First-principles data

formula & space group & theory & result & observed \\
\hline
Ti2CH & R-3m, #166 & PBE & density 4.51 g/cm³; energy above competing phases 9 meV/atom; cohesive energy 5.87 eV/atom; states at Fermi level 0.58 per eV per atom & - \\
CaPtSi3 & Cmm2, #35 & r2SCAN & density 5.73 g/cm³; cohesive energy 5.00 eV/atom; states at Fermi level 0.264 per eV per atom & - \\
CF5NO & Cm, #8 & rev-vdW-DF2 & density 1.92 g/cm³; energy above competing phases 14 meV/atom & - \\
SSeTh & Pnma, #62 & r2SCAN+rVV10 & density 8.03 g/cm³; energy above competing phases -67 meV/atom; cohesive energy 6.29 eV/atom & - \\
O6SrTh & Pm-3, #200 & r2SCAN & density 6.76 g/cm³; cohesive energy 5.40 eV/atom & - \\
AuBr3Rb & C2/m, #12 & r2SCAN+rVV10 & density 5.33 g/cm³; energy above competing phases -6 meV/atom; cohesive energy 2.78 eV/atom & - \\
K2Nb2O12Si3 & P-6, #174 & r2SCAN & density 2.95 g/cm³; energy above competing phases 101 meV/atom; cohesive energy 6.12 eV/atom & - \\
LiZnVO4 & P21 & r2SCAN & density 3.52 g/cm³; energy above competing phases 50 meV/atom; cohesive energy 5.00 eV/atom & LiZnVO4 (spinel, Fd-3m): density 4.34 g/cm³ (high-pressure spinel form, X-ray density) \\
AlAu7Cu2O2Pt & R3m, #160 & r2SCAN+rVV10 & density 15.62 g/cm³; cohesive energy 4.59 eV/atom; states at Fermi level 0.24 per eV per atom & - \\
CeNi4Si & Cmmm, #65 & r2SCAN & density 8.25 g/cm³; energy above competing phases -25 meV/atom; cohesive energy 5.10 eV/atom; states at Fermi level 0.79 per eV per atom & - \\
HfGeTe3Se & P21/m & r2SCAN & density 6.28 g/cm³; energy above competing phases 40 meV/atom; cohesive energy 3.89 eV/atom & - \\
Ag2BaS4Ti & I-42m, #121 & r2SCAN+rVV10 & density 4.64 g/cm³; energy above competing phases 26 meV/atom; cohesive energy 4.47 eV/atom & - \\